Calculated properties

formula	symmetry	functional	result
Co4 Ge2 Sc1 Sn4	I-42m, #121	r²SCAN	plasma frequency 3.06 eV; rms Fermi velocity 3.71 ×10⁵ m/s; resistivity times mean free path 20.4 ×10⁻¹⁶ Ω m²; lowest plasma frequency 2.67 eV; highest plasma frequency 3.25 eV; resistivity times mean free path along best axis 18.5 ×10⁻¹⁶ Ω m²
Au1 Hf1 In1 Zr1	P4mm, #99	r²SCAN	plasma frequency 4.56 eV; rms Fermi velocity 4.94 ×10⁵ m/s; resistivity times mean free path 12.5 ×10⁻¹⁶ Ω m²; lowest plasma frequency 3.60 eV; highest plasma frequency 4.97 eV; resistivity times mean free path along best axis 10.3 ×10⁻¹⁶ Ω m²
Rh4BiSb12	Im-3	r²SCAN	plasma frequency 3.14 eV; rms Fermi velocity 5.70 ×10⁵ m/s; resistivity times mean free path 29.9 ×10⁻¹⁶ Ω m²
La3 Rh7 Sb4	C2/m, #12	r²SCAN	plasma frequency 2.33 eV; rms Fermi velocity 2.89 ×10⁵ m/s; resistivity times mean free path 28.6 ×10⁻¹⁶ Ω m²; lowest plasma frequency 1.80 eV; highest plasma frequency 2.88 eV; resistivity times mean free path along best axis 20.6 ×10⁻¹⁶ Ω m²
LaRhPdAs2	P4/nmm	r²SCAN	plasma frequency 3.99 eV; rms Fermi velocity 5.47 ×10⁵ m/s; resistivity times mean free path 17.9 ×10⁻¹⁶ Ω m²; lowest plasma frequency 2.46 eV; highest plasma frequency 4.56 eV; resistivity times mean free path along best axis 13.7 ×10⁻¹⁶ Ω m²
CaRh2Si2	I4/mmm	r²SCAN	plasma frequency 4.64 eV; rms Fermi velocity 7.01 ×10⁵ m/s; resistivity times mean free path 16.4 ×10⁻¹⁶ Ω m²; lowest plasma frequency 4.18 eV; highest plasma frequency 5.45 eV; resistivity times mean free path along best axis 13.2 ×10⁻¹⁶ Ω m²
Li3PaU2S6	C2/m	r²SCAN	plasma frequency 1.25 eV; rms Fermi velocity 2.27 ×10⁵ m/s; resistivity times mean free path 72.9 ×10⁻¹⁶ Ω m²; lowest plasma frequency 0.19 eV; highest plasma frequency 1.53 eV; resistivity times mean free path along best axis 49.0 ×10⁻¹⁶ Ω m²
Al1 Pd6 Zn1	Cmmm, #65	r²SCAN	plasma frequency 4.02 eV; rms Fermi velocity 4.17 ×10⁵ m/s; resistivity times mean free path 14.5 ×10⁻¹⁶ Ω m²; lowest plasma frequency 3.66 eV; highest plasma frequency 4.54 eV; resistivity times mean free path along best axis 13.4 ×10⁻¹⁶ Ω m²